{"formula": "Co7Al", "sg": "Fm-3m", "xc": "r2SCAN", "remark": "without LO-TO splitting", "highest-frequency Γ mode without LO–TO splitting [cm^-1]": 379}